Simulation summary

intergranular diffusion of F along the Σ9 (221)[1-10] symmetric tilt boundary in fcc Ir; RPBE (remark: the same calculation in r2SCAN missed its lab check); energy of the segregated solute minus that at its most stable site in bulk Ir -1.66 eV